Compound  System  Functional  Average outward relaxation of the first-neighbor shell around the defect [angstrom]  Maximum host-atom displacement [angstrom]
Heusler LiPd₂Ga  neutral Pd monovacancy, 32-atom cell  DFT (PBEsol)  -0.112  0.176